Computed values

1. wurtzite gallium(III) antimonide, -0.5% [11-20] uniaxial strain: SevenNet-0 (machine-learned potential) energy difference ΔE with respect to the unstrained lattice 0.107 meV per atom, uniaxial stress (+ tensile, − compressive) -0.226 GPa
2. BaMnAu2 (P4/mmm), +1% biaxial strain in the (110) plane: SevenNet-0 (machine-learned potential) energy difference ΔE with respect to the unstrained lattice 0.853 meV per atom, mean in-plane normal stress in the tension-positive convention 0.557 GPa
3. PtCu5 (Cmmm), -1% [001] uniaxial strain: MEAM (force field) energy difference ΔE with respect to the unstrained lattice 0.279 meV per atom, uniaxial stress (+ tensile, − compressive) -0.705 GPa
4. ScInSi2O7 (C2), shear strain of +4.5% between the [010] and [001] directions: SevenNet-0 (machine-learned potential) energy difference ΔE with respect to the unstrained lattice 6.128 meV per atom, shearing stress (τ) 3.601 GPa
5. Ga6PAs5 (P3m1), -1.2% biaxial strain in the (10-10) plane: PET-OMAD-S+D3(BJ) (machine-learned potential) energy difference ΔE with respect to the unstrained lattice 2.840 meV per atom, mean in-plane normal stress in the tension-positive convention -1.794 GPa
6. GeBi2Te4 (R-3m), (0001) plane strained biaxially by -1%: GFN1-xTB (tight binding) energy difference ΔE with respect to the unstrained lattice 1.041 meV per atom, mean in-plane normal stress in the tension-positive convention -0.597 GPa
7. Al3PAs2 (P3m1), (0001) plane strained biaxially by +1%: WC energy difference ΔE with respect to the unstrained lattice 2.261 meV per atom, mean in-plane normal stress in the tension-positive convention 1.625 GPa
8. Cr2Nb2C3Si (P3m1), (0001) plane strained biaxially by +0.5%: PET-OMat-S (machine-learned potential) energy difference ΔE with respect to the unstrained lattice 0.555 meV per atom, mean in-plane normal stress in the tension-positive convention 1.565 GPa
9. CsRbLi4Cl6 (C2/m), (001) plane strained biaxially by -1%: SevenNet-l3i5 (machine-learned potential) energy difference ΔE with respect to the unstrained lattice 0.709 meV per atom, mean in-plane normal stress in the tension-positive convention -0.470 GPa
10. cubic BaSnO3 (Pm-3m), -0.75% uniaxial strain along [110]: DFT (PBEsol) energy difference ΔE with respect to the unstrained lattice 0.651 meV per atom, uniaxial stress (+ tensile, − compressive) -1.841 GPa
11. Ti3V2CN4 (R-3m), +2.4% uniaxial strain along [11-20], other dimensions held: GFN1-xTB (tight binding) energy difference ΔE with respect to the unstrained lattice 6.619 meV per atom, uniaxial stress (+ tensile, − compressive) 8.878 GPa
12. ordered Sn0.5Si0.5O2 (P2), (001) plane strained biaxially by -1%: rigid-ion Morse (force field) energy difference ΔE with respect to the unstrained lattice 0.342 meV per atom, mean in-plane normal stress in the tension-positive convention -0.353 GPa
13. monoclinic barium bismuth oxide (C2/m), (010) plane strained biaxially by +2.4%: MACE-MPA-0 (machine-learned potential) energy difference ΔE with respect to the unstrained lattice 11.68 meV per atom, mean in-plane normal stress in the tension-positive convention 4.409 GPa
14. Sn3Si2 (Cm), -2% biaxial strain in the (001) plane: DFT (r2SCAN) energy difference ΔE with respect to the unstrained lattice 8.669 meV per atom, mean in-plane normal stress in the tension-positive convention -2.474 GPa
15. In3Al2As2Sb3 (R3m), +1% biaxial strain in the (0001) plane: DFT (PBE) energy difference ΔE with respect to the unstrained lattice 1.791 meV per atom, mean in-plane normal stress in the tension-positive convention 0.921 GPa
16. α-titanium, (0001) plane strained biaxially by +0.8%: MEAM (force field) energy difference ΔE with respect to the unstrained lattice 1.301 meV per atom, mean in-plane normal stress in the tension-positive convention 1.457 GPa